Computed values

zinc-blende CdS ([110], [001] shear strain component = +1.5%) was studied in PET-OMat-S (machine-learned potential), where its energy relative to the unstrained cell equals 0.494 meV/atom and its shear stress equals 0.398 GPa.

Within PET-OMAD-S (machine-learned potential), L11 CuPt (+4.5% (11-20) biaxial strain) is found to have an energy relative to the unstrained cell of 56.28 meV/atom and a mean in-plane stress, positive in tension of 14.27 GPa.